Relaxed structures from a DFT study of these cases:
- HfCl4 adsorbed on a full inhibitor layer of thiophene (bound by thiophene → C4H3S* + ½ H2; 4.7 per nm²) on bare Cu(111)
- the reaction HfCl4 → HfCl3* + Cl* at a full inhibitor layer of thiophene (bound by thiophene → C4H3S* + ½ H2; 4.7 per nm²) on bare Cu(111)
- HfCl4 adsorbed on a full inhibitor layer of thiophene (bound by thiophene → C4H3S* + ½ H2; 4.7 per nm²), less one molecule per cell, on bare Cu(111)
- the reaction HfCl4 → HfCl3* + Cl* at a full inhibitor layer of thiophene (bound by thiophene → C4H3S* + ½ H2; 4.7 per nm²), less one molecule per cell, on bare Cu(111)

They can include metastable forms and reference structures, such as a clean host or a free molecule. Learned potentials proposed many of the starting structures, and made any amorphous part.

A slab (C24Cl4Cu108H18HfS6), relaxed in r2SCAN+rVV10 with the first 54 atoms held:
161
Lattice="13.0813 0 0 -6.5407 11.3288 0 0 0 27.5" pbc="T T F"
Cu 2.907 0 6
Cu 7.267 0 6
Cu 11.628 0 6
Cu 0.727 1.259 6
Cu 5.087 1.259 6
Cu 9.448 1.259 6
Cu -1.454 2.518 6
Cu 2.907 2.518 6
Cu 7.267 2.518 6
Cu 0.727 3.776 6
Cu 5.087 3.776 6
Cu 9.448 3.776 6
Cu -1.454 5.035 6
Cu 2.907 5.035 6
Cu 7.267 5.035 6
Cu -3.634 6.294 6
Cu 0.727 6.294 6
Cu 5.087 6.294 6
Cu -1.454 7.553 6
Cu 2.907 7.553 6
Cu 7.267 7.553 6
Cu -3.634 8.811 6
Cu 0.727 8.811 6
Cu 5.087 8.811 6
Cu -5.814 10.07 6
Cu -1.453 10.07 6
Cu 2.907 10.07 6
Cu 1.454 0 8.055
Cu 5.814 0 8.055
Cu 10.174 0 8.055
Cu -0.727 1.259 8.055
Cu 3.634 1.259 8.055
Cu 7.994 1.259 8.055
Cu 1.454 2.518 8.055
Cu 5.814 2.518 8.055
Cu 10.174 2.518 8.055
Cu -0.727 3.776 8.055
Cu 3.634 3.776 8.055
Cu 7.994 3.776 8.055
Cu -2.907 5.035 8.055
Cu 1.454 5.035 8.055
Cu 5.814 5.035 8.055
Cu -0.727 6.294 8.055
Cu 3.634 6.294 8.055
Cu 7.994 6.294 8.055
Cu -2.907 7.553 8.055
Cu 1.454 7.553 8.055
Cu 5.814 7.553 8.055
Cu -5.087 8.811 8.055
Cu -0.727 8.811 8.055
Cu 3.634 8.811 8.055
Cu -2.907 10.07 8.055
Cu 1.454 10.07 8.055
Cu 5.814 10.07 8.055
Cu 6.537 1.249 10.057
Cu 10.884 1.265 10.111
Cu -0.004 2.512 10.091
Cu 4.333 2.522 10.089
Cu 8.731 2.492 10.128
Cu 2.171 3.751 10.13
Cu 6.538 3.778 10.101
Cu 10.883 3.767 10.123
Cu 0.012 5.04 10.124
Cu 4.372 5.046 10.125
Cu 8.709 5.015 10.07
Cu -2.173 6.259 10.081
Cu 2.171 6.281 10.088
Cu 6.554 6.256 10.137
Cu 0.01 7.541 10.077
Cu 4.361 7.532 10.089
Cu 8.683 7.557 10.122
Cu -2.195 8.808 10.083
Cu 2.172 8.832 10.148
Cu 6.528 8.788 10.087
Cu 4.336 10.049 10.094
Cu -4.358 10.064 10.1
Cu -2.196 11.308 10.088
Cu 2.171 11.318 10.083
Cu 6.538 11.327 10.067
Cu 2.211 1.251 10.179
Cu -0.024 10.023 10.151
Cu 5.082 1.257 12.033
Cu -3.624 6.284 12.04
Cu -1.477 7.532 12.037
Cu 0.724 1.229 12.112
Cu 7.209 2.459 12.081
Cu 11.601 2.473 12.135
Cu 0.737 3.773 12.134
Cu 5.095 3.778 12.12
Cu -1.467 5.058 12.142
Cu 2.927 5.06 12.107
Cu 2.938 7.544 12.09
Cu 5.031 8.829 12.106
Cu 7.249 10.07 12.056
Cu 0.661 11.313 12.078
Cu 5.116 11.317 12.051
Cu 9.393 1.231 12.217
Cu 9.415 3.767 12.188
Cu 7.316 4.974 12.237
Cu 0.753 6.327 12.194
Cu 5.112 6.302 12.235
Cu 7.251 7.523 12.21
Cu -3.646 8.753 12.156
Cu 0.685 8.783 12.249
Cu -1.489 10.042 12.196
Cu 2.891 10.119 12.24
Cu -3.636 11.309 12.244
Cu 2.922 2.519 12.286
C -2.939 10.401 13.849
C 9.46 0.033 13.89
C 8.492 4.498 13.875
C 6.11 7.405 13.854
C 0.838 7.562 13.871
Cl -0.799 3.746 14.018
C 3.357 3.099 14.093
H 11.46 0.744 14.4
H -3.507 6.324 14.391
H -1.061 11.324 14.443
H -1.122 6.89 14.548
S 5.738 8.991 14.504
S -3.916 9.169 14.625
C 9.111 5.404 14.741
S 2.338 7.834 14.725
C -1.824 10.593 14.672
C 10.474 0.465 14.753
H 5.027 1.912 14.848
S 2.519 4.506 14.765
H 6.154 5.438 14.788
C -0.098 7.131 14.813
S 7.891 3.195 14.863
C 5.952 6.496 14.903
S 1.521 11.058 14.881
C 4.365 2.749 15.02
Cl 0.843 0.789 15.235
C -1.764 9.779 15.826
C -2.834 8.937 15.934
C 10.127 0.535 16.117
C 9.091 5.052 16.104
C 0.384 7.026 16.135
C 5.557 7.066 16.136
C 5.374 8.424 16.076
C 4.47 3.574 16.17
C 3.492 4.549 16.216
C 1.706 7.38 16.249
C 8.826 0.156 16.346
Hf 2.223 2.337 16.281
C 8.447 3.861 16.333
H -0.963 9.826 16.553
H -3.061 8.237 16.725
H 10.81 0.859 16.892
H 9.544 5.643 16.89
H 5.103 9.11 16.865
H 5.198 3.414 16.955
H 3.318 5.293 16.975
H -0.223 6.708 16.974
H 5.452 6.495 17.051
H 2.307 7.444 17.144
H 8.303 0.098 17.29
H 8.315 3.345 17.273
Cl 0.723 3.48 17.663
Cl 3.364 1.04 17.85

A slab (C24Cl4Cu108H18HfS6), relaxed in r2SCAN+rVV10 with the first 54 atoms held:
161
Lattice="13.0813 0 0 -6.5407 11.3288 0 0 0 27.5" pbc="T T F"
Cu 2.907 0 6
Cu 7.267 0 6
Cu 11.628 0 6
Cu 0.727 1.259 6
Cu 5.087 1.259 6
Cu 9.448 1.259 6
Cu -1.454 2.518 6
Cu 2.907 2.518 6
Cu 7.267 2.518 6
Cu 0.727 3.776 6
Cu 5.087 3.776 6
Cu 9.448 3.776 6
Cu -1.454 5.035 6
Cu 2.907 5.035 6
Cu 7.267 5.035 6
Cu -3.634 6.294 6
Cu 0.727 6.294 6
Cu 5.087 6.294 6
Cu -1.454 7.553 6
Cu 2.907 7.553 6
Cu 7.267 7.553 6
Cu -3.634 8.811 6
Cu 0.727 8.811 6
Cu 5.087 8.811 6
Cu -5.814 10.07 6
Cu -1.453 10.07 6
Cu 2.907 10.07 6
Cu 1.454 0 8.055
Cu 5.814 0 8.055
Cu 10.174 0 8.055
Cu -0.727 1.259 8.055
Cu 3.634 1.259 8.055
Cu 7.994 1.259 8.055
Cu 1.454 2.518 8.055
Cu 5.814 2.518 8.055
Cu 10.174 2.518 8.055
Cu -0.727 3.776 8.055
Cu 3.634 3.776 8.055
Cu 7.994 3.776 8.055
Cu -2.907 5.035 8.055
Cu 1.454 5.035 8.055
Cu 5.814 5.035 8.055
Cu -0.727 6.294 8.055
Cu 3.634 6.294 8.055
Cu 7.994 6.294 8.055
Cu -2.907 7.553 8.055
Cu 1.454 7.553 8.055
Cu 5.814 7.553 8.055
Cu -5.087 8.811 8.055
Cu -0.727 8.811 8.055
Cu 3.634 8.811 8.055
Cu -2.907 10.07 8.055
Cu 1.454 10.07 8.055
Cu 5.814 10.07 8.055
Cu 6.504 1.245 10.125
Cu 2.19 1.255 10.079
Cu 10.907 1.267 10.111
Cu -0.015 2.512 10.074
Cu 4.361 2.502 10.089
Cu 8.727 2.484 10.114
Cu 2.199 3.756 10.103
Cu 6.533 3.766 10.085
Cu 10.896 3.765 10.107
Cu -0.004 5.048 10.117
Cu 4.36 5.034 10.088
Cu 8.72 5.011 10.085
Cu -2.17 6.259 10.12
Cu 2.175 6.288 10.076
Cu 6.547 6.306 10.095
Cu -0.015 7.532 10.09
Cu 4.337 7.538 10.11
Cu -2.203 8.782 10.088
Cu 2.191 8.809 10.124
Cu 6.546 8.789 10.149
Cu -4.382 10.036 10.136
Cu -0.026 10.051 10.104
Cu 4.335 10.076 10.096
Cu -2.178 11.302 10.117
Cu 2.153 11.32 10.078
Cu 6.537 11.294 10.092
Cu 8.698 7.561 10.156
Cu 9.498 1.219 12.137
Cu 0.733 1.251 12.051
Cu 7.233 2.531 12.096
Cu 9.406 3.743 12.146
Cu 0.783 3.763 12.054
Cu 5.099 3.811 12.101
Cu 2.94 5.026 12.104
Cu 7.264 5.018 12.101
Cu 9.428 6.242 12.065
Cu 5.081 6.292 12.105
Cu -1.441 7.492 12.119
Cu 0.713 8.808 12.068
Cu 5.013 8.822 12.078
Cu -3.682 11.31 12.069
Cu 0.64 11.298 12.121
Cu 5.108 11.311 12.105
Cu 4.995 1.258 12.229
Cu -1.43 2.488 12.18
Cu 2.912 2.523 12.207
Cu -1.401 4.971 12.236
Cu 0.753 6.312 12.17
Cu 2.896 7.531 12.221
Cu -1.469 10.007 12.168
Cu 2.852 10.106 12.206
Cu 7.235 10.063 12.231
Cu 7.247 7.528 12.296
Cu -3.644 8.822 12.25
C 9.002 0.28 13.8
C -1.537 3.802 13.842
C -2.426 8.893 13.813
C 4.028 1.965 13.892
C 1.74 6.714 13.85
C 6.871 7.05 14.153
S 7.541 1.116 14.3
H 0.265 2.687 14.391
S -2.085 7.284 14.448
H 2.362 0.682 14.504
H 1.69 8.789 14.517
C -0.778 2.902 14.604
S 9.979 3.91 14.627
Cl 6.625 10.289 14.602
H -1.861 10.863 14.568
S 2.007 5.217 14.715
S 5.219 7.06 14.743
C -1.762 9.789 14.661
C 3.074 1.455 14.782
S 4.982 3.125 14.794
C 1.846 7.749 14.778
H 3.884 10.4 14.915
C 2.959 10.963 14.926
H 8.722 6.324 15.037
C 7.652 6.438 15.142
C 11.641 2.339 15.724
C -1.11 7.832 15.741
C -1.035 9.194 15.722
C 7.608 0.57 15.926
C 10.359 2.788 15.866
C 3.122 1.978 16.094
C 2.141 7.345 16.101
C 2.176 11.114 16.097
C 2.251 5.984 16.228
C 5.598 6.245 16.227
C 4.117 2.909 16.257
C 6.944 5.94 16.271
H 12.102 1.625 16.396
H -0.656 7.136 16.429
Hf 6.829 8.51 16.522
H -0.487 9.765 16.46
H 6.863 0.871 16.648
H 9.641 2.53 16.628
Cl -4.152 9.52 16.772
H 2.467 1.65 16.891
H 2.243 8.034 16.93
H 4.839 6.046 16.967
H 2.446 10.673 17.048
H 2.416 5.406 17.125
H 7.413 5.438 17.105
H 4.397 3.435 17.159
Cl 4.915 9.627 17.343
Cl 7.133 7.674 18.755

A slab (C24Cl4Cu108H18HfS6), relaxed in r2SCAN+rVV10 with the first 54 atoms held:
161
Lattice="13.0813 0 0 -6.5407 11.3288 0 0 0 27.5" pbc="T T F"
Cu 2.907 0 6
Cu 7.267 0 6
Cu 11.628 0 6
Cu 0.727 1.259 6
Cu 5.087 1.259 6
Cu 9.448 1.259 6
Cu -1.454 2.518 6
Cu 2.907 2.518 6
Cu 7.267 2.518 6
Cu 0.727 3.776 6
Cu 5.087 3.776 6
Cu 9.448 3.776 6
Cu -1.454 5.035 6
Cu 2.907 5.035 6
Cu 7.267 5.035 6
Cu -3.634 6.294 6
Cu 0.727 6.294 6
Cu 5.087 6.294 6
Cu -1.454 7.553 6
Cu 2.907 7.553 6
Cu 7.267 7.553 6
Cu -3.634 8.811 6
Cu 0.727 8.811 6
Cu 5.087 8.811 6
Cu -5.814 10.07 6
Cu -1.453 10.07 6
Cu 2.907 10.07 6
Cu 1.454 0 8.055
Cu 5.814 0 8.055
Cu 10.174 0 8.055
Cu -0.727 1.259 8.055
Cu 3.634 1.259 8.055
Cu 7.994 1.259 8.055
Cu 1.454 2.518 8.055
Cu 5.814 2.518 8.055
Cu 10.174 2.518 8.055
Cu -0.727 3.776 8.055
Cu 3.634 3.776 8.055
Cu 7.994 3.776 8.055
Cu -2.907 5.035 8.055
Cu 1.454 5.035 8.055
Cu 5.814 5.035 8.055
Cu -0.727 6.294 8.055
Cu 3.634 6.294 8.055
Cu 7.994 6.294 8.055
Cu -2.907 7.553 8.055
Cu 1.454 7.553 8.055
Cu 5.814 7.553 8.055
Cu -5.087 8.811 8.055
Cu -0.727 8.811 8.055
Cu 3.634 8.811 8.055
Cu -2.907 10.07 8.055
Cu 1.454 10.07 8.055
Cu 5.814 10.07 8.055
Cu 6.508 1.24 10.111
Cu 2.192 1.259 10.083
Cu 10.893 1.275 10.112
Cu -0.02 2.516 10.076
Cu 4.363 2.505 10.096
Cu 8.73 2.481 10.113
Cu 2.196 3.758 10.099
Cu 6.526 3.766 10.086
Cu 10.896 3.77 10.107
Cu 4.367 5.026 10.093
Cu 8.719 5.01 10.083
Cu -0.002 5.053 10.125
Cu -2.168 6.264 10.126
Cu 2.175 6.288 10.077
Cu 6.549 6.307 10.094
Cu -0.013 7.534 10.094
Cu 4.332 7.537 10.102
Cu 8.698 7.557 10.148
Cu -2.198 8.784 10.097
Cu 2.191 8.815 10.129
Cu 6.549 8.791 10.136
Cu -4.373 10.034 10.12
Cu -0.033 10.044 10.11
Cu 4.334 10.074 10.084
Cu -2.174 11.305 10.124
Cu 2.159 11.318 10.091
Cu 6.541 11.301 10.083
Cu 0.733 1.262 12.054
Cu 7.246 2.499 12.075
Cu 9.395 3.733 12.139
Cu 0.784 3.767 12.06
Cu 5.097 3.807 12.144
Cu 2.943 5.023 12.091
Cu 7.26 5.012 12.093
Cu 9.428 6.233 12.068
Cu 5.081 6.296 12.093
Cu -1.433 7.494 12.134
Cu 0.705 8.817 12.079
Cu 5.024 8.822 12.062
Cu -3.68 11.317 12.058
Cu 0.632 11.299 12.109
Cu 5.105 11.327 12.065
Cu 9.453 1.219 12.193
Cu 5.031 1.254 12.23
Cu -1.44 2.495 12.185
Cu 2.919 2.521 12.204
Cu -1.406 4.975 12.243
Cu 0.758 6.318 12.19
Cu 2.9 7.537 12.215
Cu -3.651 8.793 12.221
Cu -1.493 10.014 12.214
Cu 2.867 10.101 12.223
Cu 7.229 10.069 12.188
Cu 7.233 7.526 12.285
C -1.518 3.796 13.848
C 1.779 6.853 13.847
C -2.545 8.899 13.846
C 9.282 0.143 13.859
C 4.292 2.14 13.866
C 6.889 7.208 14.18
H 0.345 2.816 14.435
S -2.002 7.358 14.511
S 7.755 0.525 14.631
H 2.467 1.146 14.552
S 9.995 3.852 14.633
H 1.551 8.898 14.575
Cl -5.864 10.377 14.593
H 4.595 10.641 14.643
H -2.362 10.93 14.621
C -0.705 2.988 14.654
S 5.376 3.258 14.686
S 2.147 5.354 14.672
C -2.119 9.883 14.741
C 3.256 1.86 14.767
C 1.77 7.862 14.81
C 3.572 10.936 14.843
S 5.322 7.561 14.886
H 8.622 6.156 14.958
C 7.608 6.488 15.13
C -1.329 2.447 15.804
C 10.442 2.82 15.925
C -1.227 8.056 15.868
C -1.394 9.41 15.863
C 3.342 2.511 16.019
C 4.442 3.32 16.122
C 2.053 7.435 16.126
C 2.99 10.825 16.126
C 2.28 6.084 16.214
C 1.697 11.274 16.169
C 6.895 6.159 16.327
C 5.638 6.7 16.356
H -0.821 1.805 16.515
Hf 7.428 8.808 16.515
H -0.766 7.434 16.62
H 9.739 2.553 16.699
H -1.058 10.052 16.665
H 2.633 2.349 16.821
H 7.578 0.001 17.023
H 4.768 3.901 16.972
H 2.065 8.101 16.98
H 3.522 10.443 16.987
H 2.47 5.49 17.095
H 7.32 5.582 17.135
H 4.902 6.653 17.14
Cl -4.495 10.714 17.369
Cl -3.976 7.59 17.692
Cl 5.689 9.277 18.037
